Calculated properties

According to r2SCAN+rVV10, an unsupported (001) nanosheet comprising 7 cationic layers of orthorhombic Pca21-ZrO$_2$ (polar axis along c, clean surfaces, labeled by the as-cut polarization) (remark: not checked against measurements; the film left that phase as it relaxed, and what it became depends on the search) has a surface excess stress per side of the slab, parallel to the 5.06 Å cell axis (negative if compressive) of -0.07 N/m, a surface excess stress per side of the slab, at right angles to the 5.06 Å cell axis (negative if compressive) of 5.38 N/m and an unsigned excess shear stress τ per film face along the cell's 5.06 Å side of 0.51 N/m.